First-principles data

Formula	Space group	Case	Theory	Remark	Result
Co₂WHf₃Ge₃	Amm2, orthorhombic	keeping the Ti₃WCo₂Ge₃ lattice	HSE06	-	theoretical band gap 0.00 eV
SnPb₄STe₂Se₂	C2/m, monoclinic	-	r2SCAN	-	theoretical smallest direct gap 0.516 eV
Au₅Mo₃	Cmmm, orthorhombic	keeping the Cr₃Au₅ lattice	r2SCAN	doubtful	theoretical band gap 0.00 eV
CuCo₆Ti₅	Immm, orthorhombic	-3% axial strain in the [001] direction	HSE06	-	theoretical band gap 0.00 eV
TiRaSeO₆	P312, trigonal	at 6 GPa	HSE06	-	theoretical band gap 3.38 eV
HfZrIr6B	F-43m	+3% biaxial strain in the (001) plane	r2SCAN	-	theoretical band gap 0.00 eV
LiMg₃Ba₄	P4/mmm, tetragonal	-	HSE06	-	formation energy -0.05 eV per atom
Fe5CoPt6	Immm	-	EAM (force field)	-	lowest optical phonon at the zone centre (negative if imaginary) 65.25 cm⁻¹